Simulation summary

WAl(1 1 0) (P4/nmm), thickness t = 11.5 Å / HSE06 / E_vac − E_F 4.77 eV
ScCuAgAl3 (P63/mmc) / revTPSS (remark: doubtful: it includes the strain energy of another functional's geometry) / formation energy per atom -0.24 eV atom⁻¹
Ba2Ag3ZnAl4 (P-4m2), neutral Al vacancy defect (site 2 of 3), 40 atoms per supercell / PBEsol (remark: doubtful: the average over energy may be far from the value at the Fermi level itself, and can even change the other way) / density of states within about 0.4 eV of the Fermi energy 0.615 states/eV per atom
Y2RuCo(1 1 0) (Fm-3m), thickness t = 11.8 Å / HSE06 (remark: doubtful: it includes the strain energy of another functional's geometry) / surface energy σ 0.58 J m⁻²
Cu2In2Se3S (C2) / PET-OMat-S (machine-learned potential) / G_VRH 21.65 GPa / aggregate Young's modulus Y (VRH) 57.52 GPa / frequency of the highest optical mode at Γ in the computed cell 271.9 cm-1 / energy of mixing ΔE_mix (reference states: CuInSe2 and CuInS2, both in space group I-42d) 1.939 meV per atom / Poisson's ratio (Voigt–Reuss–Hill average) 0.328 / longitudinal sound speed in the polycrystalline material 3.988 km/s
Y2NiPd7P4 (C2), intermediate defect pair / r2SCAN / length of lattice vector a 9.254 Å / b 13.01 Å / lattice parameter c 8.074 Å / shortest Ni–Ni distance 4.037 Å
Ca2Ru2O7 (Imma), neutral Ca interstitial, 44-atom cell, from the pure elements / r2SCAN (remark: doubtful) / defect formation energy -3.31 eV
CaGe2O5 (Pbam), Au incorporated on the Ge sublattice (6-fold site), on 1 of 8 sublattice sites / vdW-DF-C09 / computed occupied-unoccupied gap 0.051 eV
Mg2Ti3AlS8 (R-3m), neutral Al-on-Ti antisite, 28-atom host supercell, chemical potentials taken from the elemental phases / OFR2 (remark: doubtful: it includes the strain energy of another functional's geometry) / defect formation energy 0.79 eV
TiRuAgAl (I-4m2), (100) surface, 5.6 Å film / AM05 / density of states within about 0.2 eV of the Fermi energy 0.800 states/eV per atom
YPtGa4 (P2_1/m), neutral Y-on-Ga antisite (5-fold site), 24 atoms per supercell / r2SCAN / density of states within about 0.4 eV of the Fermi energy 0.291 states/eV per atom
Y2TaNbSi2 (P-4m2), neutral Ta interstitial, 24-atom host supercell, chemical potentials taken from the elemental phases / LDA (remark: doubtful: it includes the strain energy of another functional's geometry) / defect formation energy 3.79 eV
VSn2Se6 (C2/m), isolated sheet, 1 ML / r2SCAN+D3(BJ) / formation energy per atom -0.43 eV atom⁻¹
VPt4Pd2(1 1 0) (C2/m), thickness t = 10.5 Å / PBEsol / computed E_gap 0.00 eV
Pd2Ni, (001) film, about 12 Å thick ({110} on the underlying cubic axes) / LDA / density of states within about 0.2 eV of the Fermi energy 1.805 states/eV per atom / spin polarisation in the vicinity of the Fermi level -70.31 % / largest atomic spin magnetic moment 0.891 μ_B
Hf2RuRh (Fm-3m), neutral Ru vacancy defect, 32 atoms per supercell / HSE12s / density of states within about 0.4 eV of the Fermi energy 0.611 states/eV per atom